Simulation summary

## the reaction SiN(C(CH3)(NCH3))(CH3)* → Me-amd* + Si* on Ru(10-11), Me-amd: N,N'-dimethylacetamidinate
optB88-vdW//rev-vdW-DF2 results
remark: the same calculation in rev-vdW-DF2 missed its lab check
activation energy (Ea) relative to the adsorbed reactant state: 0.63 eV

## cubic W (Im-3m), unsupported 1.35-nm-thick nanosheet with (110) faces, made, 6 ML, T = 300 K, I ∥ [1-1-1]
PBEsol + non-self-consistent spin-orbit coupling on rescaled r2SCAN geometries results
remark: not checked against measurements
ballistic electrical conductance per unit transverse length: 18.6 G₀/nm
area-normalized ballistic conductance: 1.08 ×10¹⁵ S/m²
(G_bal/A)/(G_bal/A)_bulk: 1.24
σ/σ_bulk (same constant τ): 1.00